A Sr dopant on a La site (Sr(La)) in LaCo4Al in P-6m2 (sublattice concentration 1/6) was studied in DFT (PBEsol), where its a equals 5.120 Å, its c lattice constant equals 3.815 Å, its mean distance between the dopant and its 18 nearest neighbours equals 3.126 Å and its volumetric strain based on volume per atom equals 0.202 %.
A Bi dopant on a Zr site (Bi(Zr)) in Co2ZrSi2 in I4/mmm (sublattice concentration 1/5) was studied in r2SCAN meta-GGA, where its a equals 3.767 Å, its c lattice constant equals 9.605 Å, its mean distance between the dopant and its 16 nearest neighbours equals 3.003 Å and its volumetric strain based on volume per atom equals 2.636 %.
A Pb dopant on a Ti site (Pb(Ti)) in Ti3AlC in R-3m (sublattice concentration 1/21) was studied in r2SCAN meta-GGA, where its a equals 5.944 Å, its c lattice constant equals 7.260 Å, its mean distance between the dopant and its 2 nearest neighbours equals 2.323 Å and its volumetric strain based on volume per atom equals 1.942 %.
Within DFT (PBEsol), a Gd dopant on a Ba site (Gd(Ba)) in cubic perovskite BaNbO3 (sublattice concentration 1/8) is found to have an a of 4.067 Å and a volumetric strain based on volume per atom of -0.439 %.
Within r2SCAN meta-GGA, Mg8Ag2In in Imm2 is found to have an a of 4.729 Å, a b-axis lattice constant of 14.14 Å, a c lattice constant of 6.943 Å, a mass density of 3.755 g/cm3, an average nearest-neighbor distance ⟨dNN⟩ of 2.855 Å and a min. internuclear distance of 2.778 Å.
V4Al5 in I4/mmm was studied in r2SCAN meta-GGA, where its a equals 8.479 Å and its c lattice constant equals 3.561 Å.
MgCd3Hg3S7 in Cm was studied in r2SCAN meta-GGA, where its a equals 18.08 Å, its b-axis lattice constant equals 4.155 Å, its c lattice constant equals 10.14 Å and its conventional unit cell angle β equals 112.0 °.
Within r2SCAN meta-GGA, a Zr dopant on a Hf site (Zr(Hf)) in Hf2NiAl3 in R-3m (sublattice concentration 1/8) is found to have an a of 5.218 Å, a c lattice constant of 12.29 Å, a mean distance between the dopant and its 16 nearest neighbours of 3.063 Å and a volumetric strain based on volume per atom of 0.435 %.
Within r2SCAN meta-GGA, Ba2V2O5 in P4/mmm is found to have an a of 3.887 Å and a c lattice constant of 8.124 Å.
A Zn dopant on a Si site (Zn(Si)) in Ba2PtSi in Amm2 (sublattice concentration 1/8) was studied in r2SCAN meta-GGA, where its a equals 4.521 Å, its b-axis lattice constant equals 5.080 Å, its c lattice constant equals 10.97 Å, its mean distance between the dopant and its 2 nearest neighbours equals 2.556 Å and its volumetric strain based on volume per atom equals 0.378 %.
SrPt4Sb6 in C2/c was studied in r2SCAN meta-GGA, where its a equals 9.290 Å, its b-axis lattice constant equals 8.952 Å, its c lattice constant equals 12.99 Å, its mass density equals 9.829 g/cm3, its average nearest-neighbor distance ⟨dNN⟩ equals 2.677 Å and its conventional unit cell angle β equals 91.43 °.
Within r2SCAN meta-GGA, Ti5In3 in Cmmm is found to have an a of 8.422 Å, a b-axis lattice constant of 8.510 Å and a c lattice constant of 4.147 Å.
Within r2SCAN meta-GGA, TiPdGe in P6_3mc is found to have an a of 4.190 Å, a c lattice constant of 6.312 Å, a mass density of 7.853 g/cm3, an average nearest-neighbor distance ⟨dNN⟩ of 2.555 Å and a min. internuclear distance of 2.498 Å.
A Gd dopant on an Y site (Gd(Y)) in YSc2Pd4In in R-3m (sublattice concentration 1/4) was studied in DFT (PBEsol), where its a equals 4.681 Å, its c lattice constant equals 22.93 Å, its mean distance between the dopant and its 8 nearest neighbours equals 2.880 Å and its volumetric strain based on volume per atom equals 0.191 %.
ThCr2Si2-type HoFe2Si2 was studied in DFT (PBEsol), where its a equals 3.901 Å, its mass density equals 7.702 g/cm3, its average nearest-neighbor distance ⟨dNN⟩ equals 2.400 Å and its min. internuclear distance equals 2.243 Å. Experiment gives HoFe2Si2 (I4/mmm) a = 3.901, c = 9.921 Å (ThCr2Si2 type).
Within r2SCAN meta-GGA, a Nb dopant on a Mg site (Nb(Mg)) in zincblende MgSe (sublattice concentration 1/27) is found to have an a of 5.953 Å, a mean distance between the dopant and its 4 nearest neighbours of 2.626 Å and a volumetric strain based on volume per atom of 0.283 %.